Cu3InTe4 (I-42m) was studied in DFT-r2SCAN, where its formation energy equals -0.22 eV per atom.
Within DFT-r2SCAN, MgHg3S4 (P-43m) is found to have a formation energy of -0.56 eV per atom.
tetragonal Nb8Re (I4/mmm) was studied in DFT-r2SCAN, where its formation energy equals -0.10 eV per atom.
Within r²SCANh, tetragonal Ag16Ga7Al8SbS32 (I-4) is found to have a formation energy of -0.77 eV per atom.
orthorhombic Ba3Bi2O (Cmcm) was studied in r²SCAN+rVV10, where its formation energy equals -1.66 eV per atom.
Within DFT-r2SCAN, tetragonal Cu3Au4Al (I4/mmm) is found to have a formation energy of -0.16 eV per atom.
Within DFT-HSE06, CdZn3O4 (P3m1) is found to have a formation energy of -1.37 eV per atom.
In the lab, MgSiO3 (orthoenstatite, Pbca) shows a formation enthalpy of -1546 kJ/mol, or -3.2052 eV/atom (298 K). high-temperature clinoenstatite (magnesium metasilicate) (C2/c) was studied in DFT-r2SCAN, where its formation energy equals -3.06 eV per atom.
Gd2Co2Hg (Cmmm) was studied in DFT-r2SCAN, where its formation energy equals -0.26 eV per atom.
Within DFT-r2SCAN, T2-MgAl2C2 is found to have a formation energy of -0.20 eV per atom.
Within DFT-r2SCAN, tetragonal Sr2Pt4Si2As (I-4m2) is found to have a formation energy of -0.97 eV per atom.
Within DFT-r2SCAN, triclinic K24Ag7InF48 (P-1) is found to have a formation energy of -2.43 eV per atom.